With HSE06, we obtain for a B dopant on a P site (B$_{\mathrm{P}}$) in zinc-blende aluminum phosphide (net charge -2 e) a d(B–Al) for the 4 closest Al atoms of 2.06 Å and a B–Al bond-stretching stiffness for each of the 4 Al atoms closest to B of 8.6 eV/Å².